When the gas-phase fragmentation [Ru(CO)₃(OH₂)]⁻ (weakly associated fragments) → [Ru(CO)₃]⁻ + H₂O is calculated with ωB97M-V//ωB97X-D3(BJ) (remark: not checked against measurements), the dissociation energy (T = 0 K) is 0.38 eV.
When the gas-phase reaction e + RhCl(CO)₃ → CO⁺ + RhCl(CO)₂ + 2e is calculated with PBE0-D3(BJ)//ωB97X-D3(BJ) (remark: not checked against measurements), the minimum energy thermochemically required for the reaction at 0 K is 15.37 eV.
When a random distribution of silicon vacancies in YSi (Cmcm, no. 63) (6.2 per 100 lattice sites, or 12% of the Si sites) is calculated with LDA on PBEsol geometries (remark: run without spin, though such a defect may be magnetic), the density of states at the Fermi level is 0.71 states/(eV atom).
We ran ωB97M-V/C-PCM//B3LYP-D4 with no outer waters on the aqueous-phase complex formation step [ScF₂(H₂O)₄]⁺ + F⁻ ⇄ [ScF₃(H₂O)₃] + H₂O (remark: the same calculation in ωB97M-V/SMD missed its lab check) and found that its base-10 logarithm of the binding constant K at 25 °C is 21.2.
We ran LDA on r²SCAN geometries on the coherent twin boundary on (111) in AlAs (F-43m) (a rotation twin, under 2% tensile biaxial strain in the plane) (remark: not checked against measurements) and found that its fault energy per unit area is 13.0 mJ/m².
When the gas-phase ligand-exchange reaction AlF₃ + Al(CH₃)₂Cl → AlClF₂ + Al(CH₃)₂F is calculated with collision-limit rate theory on CCSD(T)//ωB97X-D3(BJ) (remark: not checked against measurements; no saddle was found, and the real rate may be far lower; the pair may be trapped as a complex), the common logarithm of an upper bound on the second-order rate coefficient in cm³ molecule⁻¹ s⁻¹ at 100 °C in the infinite-pressure limit is -9.6, the common logarithm of an upper bound on the second-order rate coefficient in cm³ molecule⁻¹ s⁻¹ at 200 °C in the infinite-pressure limit is -9.5, the common logarithm of an upper bound on the second-order rate coefficient in cm³ molecule⁻¹ s⁻¹ at 300 °C in the infinite-pressure limit is -9.5 and the common logarithm of an upper bound on the second-order rate coefficient in cm³ molecule⁻¹ s⁻¹ at 400 °C in the infinite-pressure limit is -9.5.
We ran DD-PBE0 on oxygen vacancy in amorphous indium–gallium–zinc oxide (In:Ga:Zn atomic ratio 2:1:1) (171-atom sample no. 1, Fermi level at the conduction band minimum, against ½O2) (remark: a learned potential made the glass; not checked against measurements) and found that its formation energy E^f[X^q] of the lowest-energy site, q = 0 is 2.49 eV.
We ran LAK on LaNiGa (P21/c) (r2SCAN structure, axes a < b < c) and found that its average carrier speed at the Fermi level is 3.07 ×10⁵ m/s.